DFT results

NH$_{2}$-terminated α-cristobalite SiO$_{2}$(101) (4.9 NH$_{2}$/nm²), surface N atom (bonded to 3 H and Si; donating an H bond to Cl, donating an H bond to N; level with the adsorbate-free surface's top heavy atom) beside reacted HCl (split into Cl (with no bond to the surface) and H (on N)), surface concentration Γ = 0.61 nm⁻²
functional: r2SCAN ΔSCF on r2SCAN+rVV10 geometries
remark: its lab check passed, but had no case like this; one of several forms of this termination; the surface is metastable, as it has a lower form; other products may be lower
N 1s BE (vs. E$_{vac}$ of the adsorbate-free surface, one-point calibration to experiment): 405.14 eV